Computed values

compound	space group	case	method	remark	result
Pb2IrO3	Immm, no. 71	-	DFT (PBEsol)	-	formation energy per atom -0.7 eV per atom
Ti2Rh	I4/mmm, no. 139	-0.5% (100) biaxial strain	hybrid DFT (HSE06)	without LO-TO splitting	top zone-centre optical mode 376 cm^-1
ordered InP0.5As0.5	R3m, no. 160	+2% (0001) biaxial strain	GFN1-xTB (tight binding)	-	wavenumber of the lowest-lying optical phonon at the Brillouin zone centre (negative if imaginary) 20.25 cm^-1
AgCuAl2	R3m, no. 160	-	EAM (force field)	doubtful: it relaxed to a cell whose proportions differ from the given one's by over 8%	wavenumber of the lowest-lying optical phonon at the Brillouin zone centre (negative if imaginary) 54.60 cm^-1